An In atom (bonded to 6 O at 2.13 to 2.28 Å) (the higher in coupling of 2 such) in indium zinc oxide (amorphous, 5 In per 1 Zn) (quenched structure 5, no defects) was studied in r2SCAN with semicore states (remark: such values missed their lab check, which had only other elements; a learned potential made the glass), where its C_Q (e²qQ/h) of ¹¹⁵In equals 234 MHz.

the gas-phase adduct of Ti(CH3O)2I2 with CH3OH preceding protonolysis to Ti(CH3O)3I and HI (singlet spin state) was studied in PBE0-D3(BJ)//ωB97X-D3(BJ) (remark: not checked against measurements), where its H(298 K) − ΣH(free reactants, 298 K) equals -52.8 kJ mol⁻¹.